Calculated properties

Formula, Symmetry, System, Functional, Remark, Result
diamond cubic silicon, "Fd-3m, no. 227", "complex of a C interstitial and substitutional Au, total spin moment of 2 μB in the +1 charge state and 1 μB in the 0 charge state", HSE06, the same atoms are lower as another defect; the spin is unsure; such energies were too low in their lab check, "Eem^vert (e⁻ capture, initial q = +1) 0.89 eV; vertical optical transition energy for electron ionization at q = 0 1.11 eV; vertical excitation energy from the VBM to the defect level, initial charge state +1 0.25 eV"
α-alumina, -, "W interstitial, total spin moment of 2 μB in the +2 charge state and 1 μB in the +1 charge state", HISS, such values missed their lab check, "Eem^vert (e⁻ capture, initial q = +2) 2.06 eV; vertical optical transition energy for electron ionization at q = +1 4.37 eV; vertical emission energy for radiative capture of a hole by the defect in charge state +1 5.08 eV; vertical excitation energy from the VBM to the defect level, initial charge state +2 7.39 eV"
monoclinic gallium oxide, -, "vanadium substituting for Ga, Ga sublattice position coordinated by 4 O atoms, mean separation 1.84 Å, total spin magnetization 0 μB (charge state +2), 1 μB (charge state +1), metastable state of the +1 defect", DD-r2SCAN, such values missed their lab check, "Eem^vert (e⁻ capture, initial q = +2) 1.78 eV; vertical optical transition energy for electron ionization at q = +1 4.55 eV"
C-type yttrium oxide, -, "native O interstitial, total spin moment of 1 μB in the -1 charge state and 0 μB in the -2 charge state", HSE06, one charge is never the lowest (negative U); such energies were too low in their lab check, "Eem^vert (e⁻ capture, initial q = -1) 2.30 eV; vertical optical transition energy for electron ionization at q = -2 5.25 eV"
zinc-blende cadmium telluride, -, "Ge substituting for Cd, total spin moment of 0 μB in the +2 charge state and 1 μB in the +1 charge state", HISS, such values missed their lab check, "Eem^vert (e⁻ capture, initial q = +2) 0.71 eV; vertical optical transition energy for electron ionization at q = +1 1.57 eV; vertical emission energy for radiative capture of a hole by the defect in charge state +1 0.28 eV; vertical excitation energy from the VBM to the defect level, initial charge state +2 1.14 eV"
wurtzite aluminum nitride, "P63mc, no. 186", "complex of the N vacancy and Ga substituting for Al, total spin moment of 0 μB in the +3 charge state and 1 μB in the +2 charge state", r2SCAN, such energies were too low in their lab check, "Eem^vert (e⁻ capture, initial q = +3) 3.58 eV; vertical excitation energy from the VBM to the defect level, initial charge state +3 1.33 eV"
monoclinic hafnium oxide, "P21/c, no. 14", "complex of Ta substituting for Hf and Sn substituting for Hf, overall spin moment 0 μB when the defect charge is +1, 1 μB when it is 0, metastable arrangement when it is 0", DD-r2SCAN, one charge is never the lowest (negative U); such values missed their lab check, "Eem^vert (e⁻ capture, initial q = +1) 0.64 eV; vertical optical transition energy for electron ionization at q = 0 2.50 eV"
rutile TiO2, P42/mnm, "Re on Ti's site, net spin 0 μB at charge +3 and 1 μB at charge +2", HSE06, depends on the cell's size; the host also self-traps holes; such energies were too low in their lab check, "vertical emission energy for radiative capture of a hole by the defect in charge state +2 0.89 eV; vertical excitation energy from the VBM to the defect level, initial charge state +3 2.87 eV"
diamond (carbon), -, "substitutional Re, total spin moment of 1 μB in the 0 charge state and 0 μB in the -1 charge state", HSE06, such energies were too low in their lab check, "Eem^vert (e⁻ capture, initial q = 0) 2.03 eV; vertical optical transition energy for electron ionization at q = -1 2.10 eV; vertical emission energy for radiative capture of a hole by the defect in charge state -1 3.20 eV; vertical excitation energy from the VBM to the defect level, initial charge state 0 3.26 eV"
HfZrO4, Pc, "C on O's site next to interstitial H, on the O site with 2 Hf + 2 Zr neighbours at a mean 2.19 Å, net spin 1 μB at charge 0 and 0 μB at charge -1, in a metastable form at charge 0", DD-r2SCAN, one charge is never the lowest (negative U); such values missed their lab check, "Eem^vert (e⁻ capture, initial q = 0) 2.31 eV; vertical optical transition energy for electron ionization at q = -1 4.47 eV"
InGaZnO4 (IGZO), "P2/m, no. 10", "complex of Si substituting for Ga and N substituting for O, cation-ordered structure, O site coordinated by 2 Ga + 2 Zn (mean distance 2.03 Å), total magnetic moment 1 μB for q = +3 and 0 μB for q = +2", r2SCAN, the pair isn't bound at some charges; one charge would lose its carrier to a band; such energies were too low in their lab check, "Eem^vert (e⁻ capture, initial q = +3) 0.55 eV; vertical excitation energy from the VBM to the defect level, initial charge state +3 1.24 eV"
4H-silicon carbide, -, "complex of the C vacancy and P substituting for Si, C(k) and Si(k) sites, spin moment 0 μB in the +1 charge state and 1 μB in the 0 charge state, with the +1 state in a metastable geometry", r2SCAN, such energies were too low in their lab check, "Eem^vert (e⁻ capture, initial q = +1) 0.49 eV; vertical optical transition energy for electron ionization at q = 0 1.47 eV; vertical emission energy for radiative capture of a hole by the defect in charge state 0 1.14 eV; vertical excitation energy from the VBM to the defect level, initial charge state +1 2.12 eV"
wurtzite gallium nitride, "P63mc, no. 186", "complex of the Ga vacancy and Si substituting for Ga, total spin moment of 2 μB in the 0 charge state and 1 μB in the -1 charge state", r2SCAN, the spin is unsure; such energies were too low in their lab check, "Eem^vert (e⁻ capture, initial q = 0) 1.00 eV; vertical optical transition energy for electron ionization at q = -1 1.71 eV; vertical emission energy for radiative capture of a hole by the defect in charge state -1 0.65 eV; vertical excitation energy from the VBM to the defect level, initial charge state 0 1.36 eV"
beta-silicon nitride, -, "complex of a H interstitial and the Si vacancy, overall spin moment 0 μB when the defect charge is -1, 1 μB when it is -2, metastable arrangement when it is -1", DD-r2SCAN, a lower electronic state was found; one charge is never the lowest (negative U); such values missed their lab check, "Eem^vert (e⁻ capture, initial q = -1) 5.65 eV; vertical optical transition energy for electron ionization at q = -2 6.58 eV; vertical emission energy for radiative capture of a hole by the defect in charge state -2 0.37 eV; vertical excitation energy from the VBM to the defect level, initial charge state -1 1.30 eV"
monoclinic zirconia, "P21/c, no. 14", "native Zr interstitial, overall spin moment 0 μB when the defect charge is 0, 1 μB when it is -1, metastable arrangement when it is 0", HSE06, the host also self-traps holes; such energies were too low in their lab check, vertical emission energy for radiative capture of a hole by the defect in charge state -1 4.19 eV
hexagonal La2O3, P-3m1, "Sb on La's site, net spin 1 μB at charge +1 and 0 μB at charge 0", DD-r2SCAN, one charge is never the lowest (negative U); the host also self-traps holes; such values missed their lab check, "vertical emission energy for radiative capture of a hole by the defect in charge state 0 1.18 eV; vertical excitation energy from the VBM to the defect level, initial charge state +1 3.64 eV"